DFT results

We ran DFT-PBE on a neutral Zr-on-Mo antisite in Li2ZrMoO6 (space group R3) (40-atom cell) and found that its mean outward relaxation of the nearest neighbours around the defect is 0.152 Å and its maximum host-atom displacement is 0.209 Å.